Simulation summary

With harmonic transition-state theory on optB88-vdW//rev-vdW-DF2, we obtain for the reaction CH2CC* → CHCC* + H* on Al/Sc-terminated Al3Sc(111) (remark: the same calculation in rev-vdW-DF2 missed its lab check on barriers) a log10 of the forward rate constant in s⁻¹ (200 °C) of 8.5, a log10 of the forward rate constant in s⁻¹ (300 °C) of 9.2, a log10 of the forward rate constant in s⁻¹ (400 °C) of 9.7 and a log10 of the backward rate constant in s⁻¹ (300 °C, per site at unit coverages) of 5.4.
With r2SCAN meta-GGA, we obtain for an O atom (bonded to 3 In and 1 Ga; 3.16 Å from the defect) at an O vacancy (charge +2; the missing O was bonded to 1 In, 1 Ga and 1 Zn; nearest metals Zn at 1.7 Å, In at 2.1 Å, Ga at 2.9 Å, Zn at 3.2 Å and Zn at 3.5 Å) in amorphous InGaZnO4 (cooled at 270 K/ps) (remark: not checked against measurements; a learned potential made the glass; includes a lasting rearrangement of the glass; without the cell's charged background, about 0.2 eV higher per unit of positive charge; with the core hole its sign may differ) an initial-state O 1s binding-energy shift (relative to its element's mean in the defect-free film) of 0.25 eV and an initial-state O 1s binding-energy shift (relative to the same atom without the defect) of 0.55 eV.
With B2GP-PLYP-D3(BJ)//ωB97X-D3(BJ), we obtain for gaseous IrCp(OH2) (name: aqua(cyclopentadienyl)iridium) (remark: not checked against measurements) an anion vertical detachment energy (the anion is in loosely held pieces) of 1.62 eV.
With r2SCAN+rVV10, we obtain for the reaction Ru(EtCp)* + H2 → RuH* + EtCpH on methylated amorphous SiO2 (a model of SiOCH), with 2.8 Si-CH3 and 1.4 OH per nm², carrying the product of O-H* + Ru(EtCp)2 → O-Ru(EtCp)* + EtCpH (1.45 nm² cell) (remark: not checked against measurements; a lower path may exist; a spin crossing wasn't calculated; one patch of a glass that a learned potential made; the precursor's own reaction is doubtful; the slab may have a lower form) an activation barrier (from the adsorbed state) of 1.84 eV and a transition-state energy (relative to the separated reactants) of 1.31 eV.
With ωB97X-D3(BJ), we obtain for the gas-phase ligand exchange Rh(CH2CHCHCH2)Cp + AlH3 → RhH(CH2CHCHCH2) + AlH2Cp a transition-state entropy at 298 K and 1 bar (relative to the separated reactants, singlet path, step 1 of 2) of -154.3 J/(mol K) and a zero-point contribution to the transition-state enthalpy (relative to the separated reactants, singlet path, step 1 of 2) of 5.9 kJ/mol.
Calculations on scission of SiClF* into SiCl* and F* on the (011) face of PtSi terminated by Si (axes b < a < c) with optB88-vdW//rev-vdW-DF2 (remark: the same calculation in rev-vdW-DF2 missed its lab check) yield an activation barrier from the adsorbed reactant of 0.68 eV.
With r2SCAN on r2SCAN+rVV10 geometries, we obtain for a freestanding Hf0.5Zr0.5O2 membrane with (100) faces and 6 cation layers, derived from the polar oIII polymorph (Pca2_1) (polar axis c, Hf and Zr in alternate planes, 1×2 cell, bare, doped with 2 Y for Hf and 1 O vacancy per 51 Å² cell, dopants in the second cation layer at the face with the lower vacuum level before doping) (remark: the same calculation in r2SCAN+rVV10 missed its lab check; the doped film is only metastable; the doped film is only metastable with the dopants in the middle) a segregation energy from the film's middle (negative if favorable) of -0.041 eV per Y.
With B2GP-PLYP-D3(BJ)//ωB97X-D3(BJ), we obtain for Os⁺ production in the gas phase through e⁻ + OsCl → Os⁺ + Cl + 2e⁻ (remark: not checked against measurements; includes a large, rough spin-orbit shift) a thermochemical threshold energy at 0 K of 11.93 eV.
Calculations on F on C's site next to a vacancy of Si in 4H-SiC [P63mc] (on the hexagonal site of C and the quasi-cubic site of Si, net spin 0 μB at charge -1 and 1 μB at charge -2, in a metastable form at charge -2) with DD-r2SCAN (remark: a lower electronic state was found; other motions may carry the capture; such barriers missed their lab check, and real ones can be far lower) yield a Marcus capture barrier (hole capture at charge -2) of 1.88 eV.
With HSE06-D3//r2SCAN+rVV10, we obtain for AlMe2Cl adsorbed on AlN(10-10), with one F on each top Al and one H on each top N (coverage 1.08 per nm², intact) (remark: not checked against measurements; counts from the monomer, though the vapour can be largely dimers) an adsorption energy (negative if bound) of -1.23 eV.
Calculations on an O atom (neighbours Ga at 1.90 Å (which has 4 O), Zn at 1.96 Å (4 O), Zn at 2.00 Å (4 O); 2.09 Å from the defect) at an O vacancy (charge +1; the missing O was bonded to 1 In and 2 Ga; nearest metals Ga at 1.7 Å, In at 1.8 Å, Ga at 2.8 Å, Zn at 3.3 Å and Ga at 3.4 Å) in amorphous In-Ga-Zn oxide (In:Ga:Zn = 1:2:1) with r2SCAN meta-GGA (remark: not checked against measurements; a learned potential made the glass; this form is never the stable one in HSE06) yield an isotropic ¹⁷O hyperfine coupling of -61.9 MHz, a principal ¹⁷O hyperfine value (smallest in size) of -53.1 MHz, a principal ¹⁷O hyperfine value (middle in size) of -53.3 MHz and a principal ¹⁷O hyperfine value (largest in size) of -79.4 MHz.
Calculations on [WO(OH)4(H2O)]- (solvent: water) (distorted octahedral, doublet) with ωB97M-V/SMD//B3LYP-D4 with no outer waters yield a Wiberg bond order from W to oxo of 1.66, a lowest Wiberg bond order from W to hydroxide of 0.64, a highest Wiberg bond order from W to hydroxide of 0.65 and a Wiberg bond order from W to water of 0.10.